crystal & functional & calculated energy band gap [eV] \\
\hline
CsCl-type InYb & DFT-HSE06 & 0.00 \\